Computed values

Formula; Case; Functional; Remark; d_min(Ar–host) [angstrom]; Coordination number of Ar
added argon atom in amorphous TaN; arithmetic mean over the sampled cells, lowest-energy position; r²SCAN; "a most stable site has a host atom moved to another place, and a lower one may have been missed; a learned potential made the glass"; 2.59; 13.3